{"compound": "amorphous SiO₂ surface with an OH density of 4.1 nm⁻²", "system": "reaction O-H* + Hf(MeCp)2Me(OMe) → O-Hf(MeCp)2Me* + MeOH (Hf(MeCp)2Me(OMe) = methoxo(methyl)bis(methylcyclopentadienyl)hafnium) at a full inhibitor layer of trimethoxy(propyl)silane (bound by Si(nPr)(OMe)3 + H* → SiC5H13O2* + CH4O; 2.8 per nm²), 1.45 nm² surface unit cell", "method": "HSE06-D3(BJ)//r²SCAN+rVV10", "remark": "not checked against measurements; from a constrained structure, not a true saddle; one patch of a glass that a learned potential made; the slab has a lower form", "apparent barrier (transition state vs. separated reactants) [eV]": 3.73, "ΔE‡ (from the adsorbed state) [eV]": 4.48, "ΔETS, inhibited minus uninhibited surface, each at its best site [eV]": 4.67}